Q: What does PBEsol on rescaled r2SCAN geometries give for the Br interstitial (Brᵢ) in trimolybdenum silicide (Mo₃Si) [Pm-3n] (under 1 bar of Br2, if no compound forms) (remark: not checked against measurements; the small cell strains the interstitial, raising its energy)?
A: The log10 of the bromine solubility (atoms per host atom) at 100 °C is -133.1, the log10 of the bromine solubility (atoms per host atom) at 400 °C is -76.0 and the log10 of the bromine solubility (atoms per host atom) at 800 °C is -49.4.